Computed values

* In3AsSe (R3m): DFT-r2SCAN crystal density 6.58 g/cm³, formation energy ΔEcp relative to the most competing phases 90 meV atom⁻¹, E_coh per atom 2.86 eV/atom, density of states at the Fermi energy 0.35 per eV per atom
* Na11Bi5O11 (Cm, monoclinic): r²SCAN+rVV10 crystal density 5.53 g/cm³, E_coh per atom 3.51 eV/atom
* MgVO2 (R-3m): r²SCAN+U crystal density 4.61 g/cm³, formation energy ΔEcp relative to the most competing phases 4 meV atom⁻¹
* BaCaFe2N2 (P-4m2): DFT-r2SCAN crystal density 4.93 g/cm³, formation energy ΔEcp relative to the most competing phases 77 meV atom⁻¹, E_coh per atom 4.42 eV/atom, density of states at the Fermi energy 0.01 per eV per atom
* CaNiCuP2 (P4/nmm, tetragonal): DFT-r2SCAN crystal density 5.06 g/cm³, formation energy ΔEcp relative to the most competing phases -9 meV atom⁻¹, E_coh per atom 4.29 eV/atom, density of states at the Fermi energy 0.23 per eV per atom
* PdO2 (R-3m, rhombohedral): DFT-r2SCAN crystal density 5.48 g/cm³, formation energy ΔEcp relative to the most competing phases 32 meV atom⁻¹, E_coh per atom 3.68 eV/atom [measured: PdO2 (rutile, P42/mnm): density = 7.44 g/cm³ (powder, pycnometric)]
* Cu4Ga5Al (P-3m1, trigonal): DFT-r2SCAN crystal density 7.04 g/cm³, formation energy ΔEcp relative to the most competing phases 70 meV atom⁻¹, E_coh per atom 3.40 eV/atom, density of states at the Fermi energy 0.33 per eV per atom
* Ba3CaPd3Si20 (Pm-3n, cubic): DFT-r2SCAN crystal density 4.02 g/cm³, formation energy ΔEcp relative to the most competing phases 23 meV atom⁻¹, E_coh per atom 4.55 eV/atom, density of states at the Fermi energy 0.30 per eV per atom
* Cu8ZnCoTa6O24 (R3, rhombohedral): DFT-r2SCAN crystal density 8.04 g/cm³, formation energy ΔEcp relative to the most competing phases 93 meV atom⁻¹, E_coh per atom 5.79 eV/atom
* RbNi2P2 (C2/m, monoclinic): DFT-r2SCAN crystal density 4.41 g/cm³, formation energy ΔEcp relative to the most competing phases -54 meV atom⁻¹, E_coh per atom 3.96 eV/atom, density of states at the Fermi energy 0.27 per eV per atom
* BaSr2Be4Si4B4O21 (Pmn2_1, orthorhombic): DFT-r2SCAN crystal density 3.80 g/cm³, formation energy ΔEcp relative to the most competing phases 37 meV atom⁻¹, E_coh per atom 6.45 eV/atom
* Ta4C3Se2 (P-3m1, trigonal): r²SCAN+D4 crystal density 11.69 g/cm³, formation energy ΔEcp relative to the most competing phases 31 meV atom⁻¹, density of states at the Fermi energy 0.10 per eV per atom